Computed values

beta-N$_4$Si$_3$ (space group P6$_3$/m), H$_\text{i}$-C$_\text{Si}$, charge -1, Cs symmetry, local vibrational mode: the highest of 4 found about its light atoms, mainly a stretch of C-H
functional: r²SCAN
remark: the defect has a further local mode, which wasn't calculated
isotope shift of the harmonic wavenumber (D in place of the defect's H): -799.6 cm-1
harmonic H/D wavenumber ratio (D in place of the defect's H): 1.359
isotope shift of the harmonic wavenumber (¹³C in place of ¹²C at the defect's C): -8.9 cm-1

5-layer stack of BN in Ab Ca Bc Ab Ba stacking, stacking listed bottom to top, anions in uppercase
functional: HSE06-D3(BJ) on r²SCAN+rVV10 geometries
remark: not checked against measurements
electrostatic potential step (vacuum above minus below): -349.9 mV
out-of-plane 2D polarization (positive upward): -3.098 pC/m

interstitial H at the Σ5 (310)[001] symmetric tilt grain boundary in fluorite NiSi2, one solute atom per 0.92 nm²
functional: r²SCAN
remark: not checked against measurements; the fracture surfaces are metastable; the cut leaves faces that lie above the crystal's plain ones
Rice-Wang change in the work of separation per solute atom (negative if embrittling) (solute at its most stable site on either fracture surface): -0.85 eV
change in the work of separation per area (solute at its most stable site on either fracture surface): -0.15 J/m²
free-surface segregation energy from an interstitial site in bulk NiSi2 (negative if bound) (solute at its most stable site on either fracture surface): -2.11 eV

the second transition state in the aqueous cleavage of the Si-Si bond of Si(OH)3-SiH3 (a cluster model of silicon) by HF, 4 further explicit waters, etchant at 1 mol/L, associative path; at this point: Si-Si breaks
functional: B3LYP-D4/C-PCM
Si-Si distance (bond to the leaving group): 3.265 Å
magnitude of the imaginary frequency: 98 cm-1

(di-sec-butylamino)silane adsorbed on bare Cu(111), not dissociated, surface concentration 1.14E14 cm-2
functional: r²SCAN+rVV10
net Bader charge on the adsorbate: -0.10 e
work function change on adsorption: -1.25 eV

amorphous InGaZnO4 with 6.9 OH per nm², O atom (bonded to H and C, and to Ga of the surface; donating an H bond to O) of intact adsorbed iPrOH, coverage 0.86 per nm²
functional: r²SCAN on r²SCAN+rVV10 geometries
remark: one small patch, and a learned potential made the glass; the surface is metastable, as it has a lower form
Bader charge of O (ground state): -1.24 e
Bader charge of O (with the core hole, counting its charge): -0.96 e
adsorbate's gain of Bader electrons with the core hole (which overstates the charge transfer): 0.18

cubic InP (space group F-43m), O$_\text{P}$, charge +1, defect conc. 1E20 cm-3, w/o free-carrier scattering
functional: PBEsol (partly with r²SCAN force constants) + T-matrix and Boltzmann transport
remark: the same calculation in r2SCAN missed its lab check on dopants that give free carriers; the defect's scattering is probably a little low; the change in the bonds probably reaches beyond the atoms calculated
reduction of the lattice thermal conductivity at 300 K: 34 %
added thermal resistivity at 300 K: 10 m K/kW

amorphous In-Ga-Zn oxide (In:Ga:Zn = 4:2:3), Zn atom (bonded to 4 O; 3.28 Å from the defect) at an O vacancy holding two H (charge +2; as one H on metal and a hydroxyl; the missing O was bonded to 4 In; nearest metals In at 2.1 Å, In at 2.3 Å, In at 2.6 Å, In at 2.6 Å and In at 3.3 Å)
functional: r²SCAN
remark: not checked against measurements; a learned potential made the glass; without the cell's charged background, about 0.2 eV higher per unit of positive charge; with the core hole its sign may differ
initial-state Zn 1s binding-energy shift (relative to its element's mean in the defect-free film): 0.04 eV
initial-state Zn 1s binding-energy shift (relative to the same atom without the defect): -0.03 eV

reaction SiI* → I* + Si* on Si-terminated hexagonal MoSi2(10-11)
functional: harmonic transition-state theory on rev-vdW-DF2
remark: this method missed its lab check on barriers; the surface itself rearranges; the barrier may be too low, as DFT didn't follow the whole path
log10 of the backward rate constant in s⁻¹ (300 °C, per site at unit coverages): 6.5

substrate-free film of 6 cation layers cut parallel to (0001) from a wurtzite-type AlN crystal (P63mc), 2×2 supercell, 3 Cl⁻ adsorbed on the positive surface and as many H⁺ on the negative surface per 33 Å² cell
functional: HSE06 on r²SCAN+rVV10 geometries
remark: not checked against measurements; sensitive to the arrangement of H; the k-mesh can miss a band edge
ionisation energy (polarization's positive face): 8.59 eV
ionisation energy (polarization's negative face): 4.04 eV
electron affinity (polarization's positive face): 5.34 eV
electron affinity (polarization's negative face): 0.80 eV
calculated band gap (counting any surface states): 3.25 eV

bare monoclinic HfO2(001), ordered monolayer of the phosphonic acid C10H6F17O3P (R-PO(OH)2 → RPO3H* + H*, R = 1H,1H,2H,2H-perfluorodecyl, H* on a surface anion), 2.53 molecules per nm², 2 per cell
functional: rev-vdW-DF2
remark: protons moved, so the layer isn't quite the equation's product; includes a rearrangement of the surface
number of gauche bonds in the tails: 0 per cell
mean number of bonds to the surface: 4 per molecule
mean bond length from the molecule's O to the surface's Hf: 2.25 Å

process Si(CH$_3$)$_3$(OCH$_2$CH$_3$) + H$_2$O → CH$_3$CH$_2$OH + Si(OH)(CH$_3$)$_3$ in the aqueous phase, 1 M undissociated species in pure water, implicit solvent only
functional: DLPNO-CCSD(T)/CBS//B3LYP-D4 plus ωB97M-V/SMD solvation
remark: checked against only a few measurements
Gibbs energy of reaction at 25 °C: -7.7 kJ/mol

gas-phase dissociation IrMe(CO)2 → Ir(CO)2 + CH3
functional: r²SCAN-D4//ωB97X-D3(BJ)
remark: not checked against measurements
bond dissociation energy at 0 K: 2.37 eV

reaction HfO(OH)(g) + e⁻ → Hf(OH)⁺(g) + O⁻(g) + e⁻
functional: ωB97M-V//ωB97X-D3(BJ)
remark: not checked against measurements; spin-contaminated
thermochemical threshold energy at 0 K: 12.11 eV

a-In–Ga–Zn–O with cation ratio In:Ga:Zn = 3:1:1, In atom (bonded to 6 O; 3.46 Å from the defect) at an O vacancy (charge 0; the missing O was bonded to 1 In and 2 Ga; nearest metals Ga at 1.6 Å, In at 1.7 Å, Ga at 2.4 Å, Zn at 2.6 Å and In at 3.4 Å)
functional: LAK on r²SCAN geometries
remark: such values missed their lab check, which had only other elements; a learned potential made the glass
quadrupole coupling C_Q of ¹¹⁵In: -211 MHz

atomic F adsorbed on diamond(111), with one H on each top C atom, 1.14/nm² coverage
functional: HSE06-D3//r²SCAN+rVV10
remark: not checked against measurements; the program warned about an electronic state; the gap nearly closes, so it's sensitive to the cell and method; at best metastable, as a reacted form is lower in r2SCAN+rVV10
adsorption energy (negative if bound): -0.90 eV
adsorption energy (against half a free F2 molecule): -0.12 eV